First-principles data

[VO(H$_{2}$PO$_{4}$)(H$_{2}$O)$_{4}$]+ in aqueous media, distorted octahedral, doublet, ligand bound by 1 phosphoryl O, protonated at phosphoryl O ×2; ligand, in any protonation state: phosphate by B3LYP-D4/C-PCM with no outer waters => V–phosphoryl O bond length 1.954 Å, length of the terminal V–oxo bond 1.577 Å, shortest V–O(aqua) bond length 2.040 Å, longest V–OH2 bond length 2.359 Å